DFT results

Crystal & Symmetry & Theory & Result \\
\hline
calcium platinum germanide (Ca₃PtGe₃) & C2/m & r2SCAN meta-GGA & field gradient Vzz (Pt) 23.1 ×10²¹ V/m²; field gradient's asymmetry (Pt) 0.17 \\
GeIrLaP & P4/nmm & r2SCAN meta-GGA & field gradient Vzz (Ir) 2.53 ×10²¹ V/m²; field gradient's asymmetry (Ir) 0.00 \\
yttrium platinum boride (Y₂Pt₆B) & R-3m & r2SCAN meta-GGA & field gradient Vzz (Pt) -12.9 ×10²¹ V/m²; field gradient's asymmetry (Pt) 0.58 \\
Sc-Ir-Pd compound Sc₂IrPd & P4/mmm & r2SCAN meta-GGA & field gradient Vzz (Ir) -9.87 ×10²¹ V/m²; field gradient's asymmetry (Ir) 0.00 \\
nickel platinum antimonide (NiPtSb₄) & P2/m & r2SCAN meta-GGA & field gradient Vzz (Pt) -2.35 ×10²¹ V/m²; field gradient's asymmetry (Pt) 0.36 \\
CaAu2AlSi & I-4m2 & r2SCAN meta-GGA & field gradient Vzz (Au) 10.7 ×10²¹ V/m²; field gradient's asymmetry (Au) 0.18 \\
nickel iridium antimonide (Ni₃IrSb₈) & P2/m & r2SCAN meta-GGA & field gradient Vzz (Ir) 9.40 ×10²¹ V/m²; field gradient's asymmetry (Ir) 0.15; quadrupole coupling size (Ir) 185 MHz; highest NQR line (Ir) 93.0 MHz \\
Ba-Au-Zn compound Ba₈AuZn₂ & C2/m & r2SCAN meta-GGA & field gradient Vzz (Au) -9.59 ×10²¹ V/m²; field gradient's asymmetry (Au) 0.24; quadrupole coupling size (Au) 127 MHz; highest NQR line (Au) 64.1 MHz; field gradient Vzz (Zn) -1.41 ×10²¹ V/m²; field gradient's asymmetry (Zn) 0.40 \\
mercury zinc nickel fluoride (HgZnNiF₆) & P-31c & r2SCAN+U & field gradient Vzz (Hg) -1.11 ×10²¹ V/m²; field gradient's asymmetry (Hg) 0.00; quadrupole coupling size (Hg) 10.4 MHz; highest NQR line (Hg) 5.18 MHz \\
barium mercury oxide (Ba₂HgO₃) & R-3m & r2SCAN meta-GGA & field gradient Vzz (Hg) -77.8 ×10²¹ V/m²; field gradient's asymmetry (Hg) 0.00 \\
lanthanum magnesium platinum boride (La₂MgPt₆B) & R-3m & r2SCAN meta-GGA & field gradient Vzz (Pt) -24.0 ×10²¹ V/m²; field gradient's asymmetry (Pt) 0.20 \\
potassium gold antimonide (K₅AuSb₂) & R-3m & r2SCAN+rVV10 & field gradient Vzz (Au) -51.3 ×10²¹ V/m²; field gradient's asymmetry (Au) 0.00; quadrupole coupling size (Au) 679 MHz; highest NQR line (Au) 339 MHz \\
NaTlAu2Te2 & P-3m1 & r2SCAN+rVV10 & field gradient Vzz (Au) 34.4 ×10²¹ V/m²; field gradient's asymmetry (Au) 0.00; quadrupole coupling size (Au) 455 MHz; highest NQR line (Au) 227 MHz \\
Ba-Ag-Au-Zn compound BaAgAu₂Zn₂ & P-3m1 & r2SCAN meta-GGA & field gradient Vzz (Au) 18.0 ×10²¹ V/m²; field gradient's asymmetry (Au) 0.00; quadrupole coupling size (Au) 238 MHz; highest NQR line (Au) 119 MHz \\
Fe-Pd-Pt compound Fe₂Pd₅Pt & Pbam & r2SCAN meta-GGA & field gradient Vzz (Pt) -4.79 ×10²¹ V/m²; field gradient's asymmetry (Pt) 0.26 \\
La-Pt-Zn compound LaPtZn & P-6m2 & r2SCAN meta-GGA & field gradient Vzz (Pt) 28.6 ×10²¹ V/m²; field gradient's asymmetry (Pt) 0.00 \\